Br4KOOs (C2/m) / rev-vdW-DF2 / formation energy from the elements: -1.0 eV per atom
Al3Ni2Ru3Ti2 (P4mm) / PET-OMat-S (machine-learned potential) / formation energy from the elements: -0.7 eV per atom
F6K2NaU (Fm-3m) / DFT (r2SCAN) (remark: doubtful: it includes the strain energy of another functional's geometry) / formation energy from the elements: -3.2 eV per atom
AgAl8Ir2Ni2Pt3 (Amm2) / optB88-vdW (remark: doubtful: it includes the strain energy of another functional's geometry) / formation energy from the elements: -0.7 eV per atom
C5Ge3Pb4 (P3m1) / DFT (r2SCAN) / formation energy from the elements: 1.0 eV per atom
BaSr4Ca4 (I4/mmm) / SevenNet-l3i5 (machine-learned potential) / formation energy from the elements: 0.0 eV per atom
CoHfNiSi2 (Cccm) / DFT (LDA) (remark: doubtful: it includes the strain energy of another functional's geometry) / formation energy from the elements: -0.8 eV per atom
CoLaPtScZn4 (Amm2) / hybrid DFT (HSE06) / formation energy from the elements: -0.4 eV per atom
Cs2I6LiY (Fm-3m) / hybrid DFT (HSE06) / formation energy from the elements: -1.7 eV per atom
Al3SbAs2 (P-3m1), P3m1 order with 33% unlike pairs / TM / formation energy from the elements: -0.1 eV per atom
CuIr3Ni3 (Cm) / hybrid DFT (HSE06) (remark: doubtful: it includes the strain energy of another functional's geometry) / formation energy from the elements: 0.2 eV per atom
CoGeMg (P4/nmm) / DFT (r2SCAN) / formation energy from the elements: -0.2 eV per atom